Calculated properties

When Cr5Co (Cmmm, orthorhombic) is calculated with r²SCAN (remark: not the ground state; doubtful), the average DOS within approximately ±0.2 eV of the Fermi level is 0.728 states/eV per atom, the spin polarization around the Fermi energy is 23.64 % and the largest atomic spin magnetic moment is 1.613 μB.
When Zr2GeC (P6_3/mmc, hexagonal) (cell parameters taken from Zr2PbC) is calculated with BEEF-vdW, the average DOS within approximately ±0.2 eV of the Fermi level is 0.481 states/eV per atom.
When IrCuAl (Imma, orthorhombic) (cell parameters taken from CoCuAl) is calculated with GGA-PBEsol, the average DOS within approximately ±0.2 eV of the Fermi level is 0.678 states/eV per atom.
We ran DFT-LDA on PdNiCuSn (Pmmm, orthorhombic) and found that its average DOS within approximately ±0.2 eV of the Fermi level is 0.420 states/eV per atom and its average Fermi velocity is 5.995 10⁵ m/s.
When Ti2Ni4ZnAl (P-3m1, trigonal) (-3.6% [1-100] uniaxial strain, lateral dimensions fixed) is calculated with HISS, the average DOS within approximately ±0.2 eV of the Fermi level is 0.547 states/eV per atom, the energy difference ΔE with respect to the unstrained lattice is 13.91 meV per atom and the axial stress under uniaxial loading (tensile positive) is -10.32 GPa.
When IrPdSi (P4/nmm, tetragonal) is calculated with WC, the average DOS within approximately ±0.2 eV of the Fermi level is 0.696 states/eV per atom.
When MoSnS2Te2 (P-3m1) is calculated with DFT-LDA (remark: doubtful), the average DOS within approximately ±0.2 eV of the Fermi level is 0.580 states/eV per atom.
When Co (R-3m, rhombohedral) is calculated with r²SCAN, the average DOS within approximately ±0.2 eV of the Fermi level is 0.844 states/eV per atom, the average Fermi velocity is 3.684 10⁵ m/s, the spin polarization around the Fermi energy is -70.52 % and the largest atomic spin magnetic moment is 1.818 μB. Experimentally, Co (P63/mmc) has an ordered moment of 1.72 μB (for Co, 0 K, neutron diffraction).
We ran PBEsol+SOC on ScTiP2 (R-3m, rhombohedral) and found that its average DOS within approximately ±0.2 eV of the Fermi level is 0.504 states/eV per atom and its average Fermi velocity is 4.390 10⁵ m/s.
When Cd2Y3 (P4/mmm) (at 6 GPa) is calculated with r²SCAN, the average DOS within approximately ±0.2 eV of the Fermi level is 1.030 states/eV per atom.
When ZrW2NbC4 (C2/m, monoclinic) (+2.4% equibiaxial strain in (001)) is calculated with GGA-PBEsol, the average DOS within approximately ±0.2 eV of the Fermi level is 0.315 states/eV per atom, the energy difference ΔE with respect to the unstrained lattice is 26.23 meV per atom and the average in-plane stress (tensile positive) is 15.41 GPa.
We ran PBEsol+SOC on URuGa5 (P4/mmm, tetragonal) (remark: not the ground state) and found that its average DOS within approximately ±0.2 eV of the Fermi level is 0.882 states/eV per atom, its largest atomic spin magnetic moment is 0.925 μB and its largest orbital moment magnitude on any atom is 1.009 μB.